First-principles data

| Crystal | System | Functional | Remark | Common logarithm of the forward rate coefficient in s⁻¹, with zero-point correction, at 125 °C | Common logarithm of the forward rate coefficient in s⁻¹, with zero-point correction, at 400 °C |
|---|---|---|---|---|---|
| an As dangling bond (backed by two Ga) near the interface of Al2O3 on As-terminated GaAs(001) | 0.7 Å into the GaAs from interface 1, the upper As-terminated (001) face of GaAs against Al2O3, total charge 0, reaction: As• + H2 → As-H + H | r2SCAN + transition-state theory with a kT/h prefactor | one path at one site in one model; a route with other bond changes is lower; the released atom ends up bonded, not free; not checked against measurements | 8.6 | 10.6 |